Simulation summary

compound; symmetry; system; method; remark; result
PuBr3; P63/m; -; PBEsol; -; cell volume per atom 28.1 Å3/atom
WMoCu2Al8; P312; Zn substituting for Al (next to 6 Al, 3 Cu and 3 W), 1 in 24; r2SCAN; -; "a-axis length 4.888 Å; unit-cell edge length c 8.498 Å; average distance from the impurity site to the 12 nearest atoms 2.738 Å; atomic volume change ΔΩ/Ω_0 -0.088 %"
TaVCr2W2Mo2; P-4m2; -; optPBE-vdW; doubtful: it includes the strain energy of another functional's geometry; excess enthalpy over a mechanical mixture of P4̄m2 TaVW₄Mo₂ and P4̄m2 TaVCr₄Mo₂ 35.17 meV/atom
tetragonal Ca₈As₅Se; I4̄, No. 82; neutral C interstitial (Cᵢ), simulation box of 28 atoms; HISS; -; density of states within about 0.4 eV of the Fermi energy 0.058 states/eV per atom
trigonal V₂Ru (112̄0); P3̄m1, No. 164; 8.4-Å-thick slab; OFR2; -; work function φ 4.68 eV
monoclinic Y₄CuIn (010); P2₁/m, No. 11; 3.5-Å-thick slab; r2SCAN; doubtful: the gap is so narrow that the bands may be crossed or inverted; theoretical smallest direct gap 0.033 eV
tetragonal YHf₄Ru₅; P4/mmm, No. 123; -; PET-MAD-S 1.6 (machine-learned potential); -; cell volume per atom 17.6 Å3/atom
rhombohedral MgZn₆Se₅Te₂; R3m, No. 160; neutral Se-site vacancy (V(Se)) (site 5 of 5), 42-atom supercell, elemental reference states; r2SCAN; -; formation enthalpy 4.06 eV
tetragonal LaYAgZn; P4mm, No. 99; substitutional Sr on the Y site (Sr(Y)), 1/8 substitution; GAM; doubtful: it includes the strain energy of another functional's geometry; ΔE_sub 0.63 eV
stannite copper zinc tin sulfide; -; substitutional Pd on the Zn site (Pd(Zn)), 1/4 substitution; r2SCAN; -; ΔE_sub 1.90 eV
tetragonal SrCoRuGe₂; I4̄m2, No. 119; substitutional Pt on the Co site (Pt(Co)), 1/5 substitution; GAM; -; density of states within about 0.4 eV of the Fermi energy 0.519 states/eV per atom
NaLi3Au4Br8; R-3m; -; r2SCAN; -; enthalpy of formation -1.00 eV/atom